formula, space group, method, result
Ti3PtBe3Si2, P-62m, r²SCAN, ρ_calc 6.01 g/cm³; energy above the convex hull of competing phases 31 meV/atom; cohesive energy Ec 5.18 eV atom⁻¹; DOS(EF) 0.49 per eV per atom
Ge2SeS, R3m, optB86b-vdW, ρ_calc 4.92 g/cm³; energy above the convex hull of competing phases 22 meV/atom
trigonal ordered Ta0.5Nb0.5S2, "P-3m1, #164", r2SCAN+rVV10, ρ_calc 5.72 g/cm³; energy above the convex hull of competing phases 33 meV/atom; cohesive energy Ec 5.75 eV atom⁻¹; DOS(EF) 0.58 per eV per atom
trigonal sodium zirconium bromide Na2ZrBr6, "P-31m, #162", rev-vdW-DF2, ρ_calc 3.70 g/cm³; energy above the convex hull of competing phases -7 meV/atom
Cs2SCl6, Fm-3m, r2SCAN+rVV10, ρ_calc 3.27 g/cm³; energy above the convex hull of competing phases -81 meV/atom; cohesive energy Ec 2.70 eV atom⁻¹
BaHfCl6, R-3, r2SCAN+rVV10, ρ_calc 3.74 g/cm³; energy above the convex hull of competing phases 44 meV/atom; cohesive energy Ec 4.57 eV atom⁻¹
K2MgGeCl6, Fm-3m, r2SCAN+rVV10, ρ_calc 2.47 g/cm³; energy above the convex hull of competing phases 70 meV/atom; cohesive energy Ec 3.41 eV atom⁻¹
LuCo2B2, I4/mmm, r²SCAN, ρ_calc 9.47 g/cm³; energy above the convex hull of competing phases -25 meV/atom; cohesive energy Ec 5.77 eV atom⁻¹; DOS(EF) 0.31 per eV per atom
BaMn2Ge2O7, Cmcm, r²SCAN, ρ_calc 4.40 g/cm³; energy above the convex hull of competing phases 18 meV/atom; cohesive energy Ec 5.16 eV atom⁻¹
tetragonal calcium platinum silicide CaPt4Si4, "I4/m, #87", PBE, ρ_calc 8.49 g/cm³; energy above the convex hull of competing phases 165 meV/atom; cohesive energy Ec 5.35 eV atom⁻¹; DOS(EF) 0.47 per eV per atom
monoclinic YAsS, "C2/m, #12", r2SCAN+D4, ρ_calc 5.27 g/cm³; energy above the convex hull of competing phases 7 meV/atom; DOS(EF) 0.01 per eV per atom
orthorhombic RbClO2, "Cmcm, #63", r²SCAN, ρ_calc 3.17 g/cm³; energy above the convex hull of competing phases 357 meV/atom; cohesive energy Ec 2.70 eV atom⁻¹
orthorhombic RhNaGeO4, "Pnma, #62", r²SCAN, ρ_calc 5.06 g/cm³; energy above the convex hull of competing phases 8 meV/atom; cohesive energy Ec 4.68 eV atom⁻¹
triclinic potassium thallium tungsten oxide KTlWO4, "P-1, #2", r²SCAN, ρ_calc 6.09 g/cm³; energy above the convex hull of competing phases 0 meV/atom; cohesive energy Ec 5.25 eV atom⁻¹
tetragonal Sr2Ca2Pd intermetallic, "P4/mmm, #123", r²SCAN, ρ_calc 2.98 g/cm³; energy above the convex hull of competing phases 41 meV/atom; cohesive energy Ec 2.66 eV atom⁻¹; DOS(EF) 0.68 per eV per atom
YSeS, P21/c, r2SCAN+rVV10, ρ_calc 5.19 g/cm³; energy above the convex hull of competing phases 30 meV/atom; cohesive energy Ec 5.31 eV atom⁻¹; DOS(EF) 0.08 per eV per atom